{"formula": "non-crystalline Al2O3 on the (-201) plane of beta-phase Ga2O3", "case": "Ga atom (bonded to 4 O at 1.81 to 2.19 Å; 3.0 Å from the defect's centre; 4.3 Å into the β-Ga2O3 from the interface) at an O vacancy (charge +2; 3.1 Å into the β-Ga2O3 from the interface) in a stack", "xc": "HSE06 ΔSCF", "remark": "atoms' shifts narrowly missed their lab check; one small model of the interface; the glass has partly ordered", "Ga 2p binding-energy shift (ΔEB) with respect to the average line in the β-Ga2O3 without the defect [eV]": 1.10}
{"formula": "amorphous Ga-Zn-O with Ga:Zn = 2:1", "case": "O atom (of a hydroxyl; neighbours Ga at 1.84 Å (which has 4 O), Ga at 1.93 Å (5 O); H at 1.008 Å; 1.01 Å from the defect) at interstitial H (charge +1; as a hydroxyl; nearest metals Ga at 2.3 Å, Ga at 2.5 Å, Ga at 2.5 Å, Ga at 2.7 Å and Zn at 2.8 Å), 1 eV broadening, energy scale calibrated to ZnO's measured peak", "xc": "r2SCAN with a full core hole", "remark": "not checked against measurements; a learned potential made the glass; includes a lasting rearrangement of the glass", "O K-edge absorption intensity at the top of peak 1 of 2 (as a cross section) [Mb]": 0.84, "cross section at the 2nd of 2 maxima in the O K-edge NEXAFS [Mb]": 1.28}